r2SCAN+rVV10 on rescaled PBEsol geometries run on Cu [Fm-3m, #225], step edge parallel to [1-12] between (110) terraces, unreconstructed, one layer high, from the vicinal (13 11 -1) surface with terraces 12.4 Å wide (remark: rough, as it depends on the slab's thickness; such dipoles came out smaller than the few measured ones) finished: step dipole per period along the edge (positive values lower the work function) = 0.029 D
optB88-vdW//rev-vdW-DF2 run on dissociation of adsorbed cyclo[C(CH2CH3)(SiI2)CHCHCHCH] into adsorbed EtCp and SiI2 on the Si-terminated (111) surface of CoSi2 (remark: the same calculation in rev-vdW-DF2 missed its lab check) finished: activation barrier relative to the adsorbed reactant = 0.67 eV
optB88-vdW//rev-vdW-DF2 run on elementary step CH3CH2CH2C* → CH3CH2CHC* + H* on the Si-terminated (210) surface of TiSi (cell with b < c < a) (remark: the same calculation in rev-vdW-DF2 missed its lab check) finished: activation barrier relative to the adsorbed reactant = 0.64 eV
transition-state theory on HSE06-D3(BJ)//r2SCAN+rVV10 run on monoclinic ZrO2(-111), hydroxylated (4.5 bridging OH per nm²), reaction O-H* + Hf(NMe2)4 → O-Hf(NMe2)3* + HNMe2 (Hf(NMe2)4 = tetrakis(dimethylamido)hafnium) at a full inhibitor layer of aniline (bound by aniline + OH* → C6H6N* + H2O; 2.3 per nm²), less one molecule per cell,, 1.33 nm² cell, gas at 10 Pa (remark: not checked against measurements; other bonds change too; with estimated vibrations) finished: base-10 logarithm of the reactive sticking coefficient, 250 °C = 0.0
r2SCAN-D4//ωB97X-D3(BJ) run on gaseous SiH3(OCH2CF3), name: (2,2,2-trifluoroethoxy)silane (remark: not checked against measurements) finished: vertical ionization potential = 10.57 eV, adiabatic IP (cation fragments into a weakly bound complex) = 10.24 eV
LAK on r2SCAN geometries run on amorphous InGaZnO_x (In/Ga/Zn molar ratio 3/1/2), O atom (bonded to 3 In and 1 Ga at 1.97 to 2.18 Å), defect-free, quenched sample 6 (remark: such values missed their lab check; a learned potential made the glass) finished: NQCC C_Q for ¹⁷O = -1.38 MHz
PBEsol run on a single Rh adatom on two layers of pseudomorphic Rh on Ru(0001) (remark: functionals disagree on its spin; the added element's arrangement is assumed) finished: shortest distance to an Rh atom at the most stable adsorption site = 2.41 Å, Δz from the clean surface's topmost atom, at the most stable binding site = 1.75 Å, net Bader charge at the lowest-energy adsorption site = 0.03 e, abs(μ_spin) on the adatom (Hirshfeld, lowest site) = 0.00 μB, ΔE_hcp-fcc = -0.166 eV
r2SCAN+rVV10 run on a-Y2Si2O7, reaction Y-O + HF → Y-F + H-O of one molecule with one Y-O bond, at one 2.41 Å bond picked for a low transition state, with the attacked Y bonded to 8 O, and the leaving O to 1 Si and 3 Y at angles of 96°, 101° and 151° to the bond (remark: a learned potential made the glass; other bonds change too; the molecule falls apart with no barrier; the attacked bond doesn't fully break) finished: ZPVE contribution to the reaction energy ΔE_r (w.r.t. the gas-phase reactant and guest-free glass) = 0.11 eV
PBEsol on HSE06 geometries run on indium gallium zinc oxide (InGaZnO4) [P2/m, #10], Fe_Ga, Ga and Zn ordered in rows, charge 0, spin 5/2, about Cs symmetry, nucleus: Ga with 5 O at 1.87 to 2.17 Å, 3.31 Å from the atom with the most spin, mean of 2 alike (remark: the isotropic part lacks core polarization) finished: Fermi contact term for ⁶⁹Ga = 11.9 MHz, dipolar hyperfine coupling T(⁶⁹Ga) (A∥ = A_iso + 2T) = 0.91 MHz
r2SCAN ΔSCF run on TiN(111)/Hf0.5Zr0.5O2/TiN(111) heterostructure with an orthorhombic Hf0.5Zr0.5O2 layer, O atom (bonded to 2 Hf at 1.99 to 2.10 Å and 1 Zr at 2.13 Å; 3.6 Å into the orthorhombic Hf0.5Zr0.5O2 from the electrode's outer plane that the polarization points away from) in a stack (remark: atoms' shifts narrowly missed their lab check; one small model of the interface; the stack's own moments are left out; the shift's zero is unsure by a few tenths of an eV) finished: shift in oxygen 1s binding energy from the average for orthorhombic-phase Hf0.5Zr0.5O2 lying 3 to 5.5 Å from the metal electrode = -0.06 eV
harmonic transition-state theory on RPBE//rev-vdW-DF2 run on fragmentation Ta(NH3)I3(a) → TaI3(a) + NH3(a) on (10-11)-oriented ε-TaN with nitrogen termination (remark: only an estimate, as no saddle converged) finished: log10 of the forward rate constant in s⁻¹ at 200 °C = 8.6, log10 of the forward rate constant in s⁻¹ at 300 °C = 9.6, log10 of the forward rate constant in s⁻¹ at 400 °C = 10.3, base-10 logarithm of the per-site reverse rate constant in s⁻¹ at 300 °C and unit coverages = 2.9
HSE06-D3(BJ)//r2SCAN+rVV10 run on amorphous SiO2 with 4.1 OH/nm², reaction [CHO2]* + Mo(CO)6 → [CHO2]Mo(CO)5* + CO at a full inhibitor layer of HCOOH (bound by HCOOH + OH* → CHO2* + H2O; 4.1 per nm²), less one molecule per cell,, 1.45 nm² cell (remark: not checked against measurements; from a constrained structure, not a true saddle; one patch of a glass that a learned potential made; the slab has a lower form) finished: ΔE_TS (vs. separated reactants) = 0.69 eV, activation barrier from the adsorbed state = 1.47 eV
harmonic transition-state theory on RPBE//rev-vdW-DF2 run on surface reaction Al(C2H5)(ads) + H(ads) → Al(ads) + C2H6(ads) on Al-terminated Al3Ta(110) finished: base-10 logarithm of the per-site reverse rate constant in s⁻¹ at 300 °C and unit coverages = -6.1
r2SCAN + transition-state theory with r2SCAN vibrations run on lutetium silicide (LuSi) [Cmcm, #63], Vac_Lu (remark: this method missed its lab check on diffusion in compounds) finished: log10 D_d ∥ a (defect diffusivity in cm²/s, T = 300 °C) = -21.7
rev-vdW-DF2 run on an adlayer of AlF on Mo(111), 1.2 nm² cell (remark: not checked against measurements) finished: ΔE_ads per adsorbate (mean, 0.8 nm^-2, negative = exothermic) = -3.09 eV, ΔE_ads per adsorbate (mean, 3.3 nm^-2, negative = exothermic) = -3.14 eV, ΔE_ads per adsorbate (mean, 5.8 nm^-2, negative = exothermic) = -3.07 eV, ΔE_ads per adsorbate (mean, 7.5 nm^-2, negative = exothermic) = -3.04 eV, ΔE_ads per adsorbate (mean, 9.2 nm^-2, negative = exothermic) = -2.98 eV, ΔE_ads per adsorbate (mean, 11.6 nm^-2, negative = exothermic) = -2.92 eV
PBEsol (partly with r2SCAN force constants) + T-matrix and Boltzmann transport run on 4H-SiC [P63mc], W on Si's site, 4H polytype, quasi-cubic (k) Si site, neutral, 2 unpaired electrons, 1e20 defects/cm³ (remark: the same calculation in r2SCAN missed its lab check; leaves out scattering by the defect's spin or reorientation; from a small supercell, whose images affect the defect strongly) finished: average phonon-defect relaxation rate 1/τ at 2 THz, mass mismatch only = 4.2 ns⁻¹, average phonon-defect relaxation rate 1/τ at 3 THz, mass mismatch only = 56 ns⁻¹, average phonon-defect relaxation rate 1/τ at 4 THz, mass mismatch only = 710 ns⁻¹, average phonon-defect relaxation rate 1/τ at 6 THz, mass mismatch only = 110 ns⁻¹, average phonon-defect relaxation rate 1/τ at 8 THz, mass mismatch only = 59 ns⁻¹, average phonon-defect relaxation rate 1/τ at 12 THz, mass mismatch only = 68 ns⁻¹
scalar-relativistic Hartree-Fock run on isolated system of one neutral iron atom and one neutral bismuth atom, lowest electronic state found, relative to the separate atoms (remark: not checked against measurements; lacks spin-orbit coupling, which matters here) finished: pair interaction energy at an interatomic distance of 1 Å = 205.7 eV, pair interaction energy at an interatomic distance of 1.1 Å = 136.8 eV, pair interaction energy at an interatomic distance of 1.2 Å = 91.62 eV, pair interaction energy at an interatomic distance of 1.3 Å = 61.09 eV, pair interaction energy at an interatomic distance of 1.4 Å = 41.27 eV, pair interaction energy at an interatomic distance of 1.5 Å = 28.28 eV
ωB97M-V//ωB97X-D3(BJ) run on gas-phase DEA reaction FeI3 + e⁻ → FeI2 + I⁻ (remark: not checked against measurements; unsure, as CCSD(T) disagrees) finished: thermochemical threshold at 0 K = -2.04 eV
r2SCAN run on tetragonal (P42/nmc) Hf0.5Zr0.5O2 co-doped with Al on 12.5% and Ce on 6.25% of the cation sites, with compensating vacancies on 3.12% of the O sites, stress-free, one quasi-random Hf13Zr13Al4Ce2O62 cell (remark: the same calculation in r2SCAN+rVV10 missed its lab check; the tetragonal cell is distorted, and is tetragonal only on average) finished: tr(ε^S)/3 (static, relative) = 26.9, lowest principal clamped static permittivity ε^S = 21.8, intermediate principal static dielectric constant at constant strain = 27.7, greatest principal value of the static relative permittivity tensor at zero strain change = 31.2
scalar-relativistic LDA run on isolated system of one neutral antimony atom and one neutral iridium atom, lowest electronic state found, spin-unrestricted (remark: unlike r2SCAN's) finished: net unpaired electron count at an internuclear distance of 0.6 Å = 2
transition-state theory on HSE06-D3(BJ)//r2SCAN+rVV10 run on AlN(0001) surface (3/4 ML NH2 + 1/4 ML NH3 atop Al) bearing N-MoF5* formed from N-H* and MoF6 with release of HF, reaction MoF5* + H2 → MoHF4* + HF, 1.00 nm² cell, gas at 10 Pa (remark: not checked against measurements; a lower path may exist; the adsorbed by-product has given its proton to another atom; the polar slab has an unscreened field; the precursor's own reaction is doubtful; the reference surface relaxed to a lower form) finished: log10 of the net rate per site in s⁻¹ at 150 °C, ignoring competing reactions = -14.3, log10 of the net rate per site in s⁻¹ at 250 °C, ignoring competing reactions = -11.2, log10 of the net rate per site in s⁻¹ at 350 °C, ignoring competing reactions = -9.2, log10 of the net rate per site in s⁻¹ at 450 °C, ignoring competing reactions = -7.7
transition-state theory on ωB97M-V//r2SCAN+rVV10 run on dimerized Si(100)-(2×1) surface saturated with one H atom per dimer atom, reaction Si-H* + HfCp(OMe)3 → Si-OMe* + HfH(C5H5)(OMe)2 (HfCp(OMe)3 = (cyclopentadienyl)trimethoxohafnium), 1.18 nm² cell, gas at 10 Pa (remark: not checked against measurements) finished: E_a for desorption of the gaseous product (Arrhenius, 250 °C) = 0.78 eV, 250 °C desorption rate constant of the gaseous product, as log10(k/s⁻¹) = 11.8
r2SCAN+rVV10+SOC run on Re on Mo's site beside a vacancy of Se in free-standing monolayer 2H-MoSe2 (remark: such values missed their lab check) finished: ε(+/0) − E_v = 0.26 eV, donor ionization energy (+/0) = 1.20 eV, Fermi-level position of the +1/0 charge-state transition, with the vacuum level as zero = -5.22 eV, acceptor ionization energy (0/−) = 1.27 eV, E_c − ε(0/−) = 0.19 eV, Fermi-level position of the 0/-1 charge-state transition, with the vacuum level as zero = -4.21 eV
r2SCAN run on amorphous InGaZnO_x (In/Ga/Zn molar ratio 2/1/2), In atom (bonded to 6 O; 3.75 Å from the defect) at interstitial H (charge -1; as H on metal; nearest metals Zn at 1.6 Å, In at 2.0 Å, Zn at 2.8 Å, Zn at 3.5 Å and Zn at 3.6 Å) (remark: such values missed their lab check, which had only other elements; a learned potential made the glass; usually not the lowest form at this charge) finished: ¹¹⁵In quadrupolar coupling constant C_Q = 301 MHz, electric-field-gradient (EFG) asymmetry η = 0.52